compound & case & method & remark & result \\
\hline
gaseous MoCl(CO)2 & name: dicarbonylchloromolybdenum & ωB97M-V without VV10//ωB97X-D3(BJ) & a ground state's spin is unsure & magnitude of the dipole moment 1.80 D \\
gaseous Cu(dmap)Cl & dmap: 1-dimethylamino-2-propoxide & ωB97X-D3(BJ) & - & permanent electric dipole moment (μ) 6.27 D \\